{"formula": "FeOs", "sg": "Pm-3m", "case": "(110) surface plane", "xc": "r²SCAN", "specific surface energy [J/m2]": 2.92}
{"formula": "Li5Ag3Sn4O12", "sg": "C2/m", "xc": "r2SCAN+rVV10", "volumetric mass density [g/cc]": 6.14, "decomposition energy ΔE_d (compound minus competing phases) [meV/atom]": 2, "atomisation energy per atom [eV per atom]": 4.47}
{"formula": "BaLuAgSe3", "sg": "Cmcm", "xc": "HSE06", "theoretical smallest direct gap [eV]": 2.39}
{"formula": "LiCoPt2", "sg": "P4/mmm", "xc": "r²SCAN", "volumetric mass density [g/cc]": 14.07, "decomposition energy ΔE_d (compound minus competing phases) [meV/atom]": 104, "atomisation energy per atom [eV per atom]": 4.74, "electronic DOS g(E_F) [per eV per atom]": 0.56}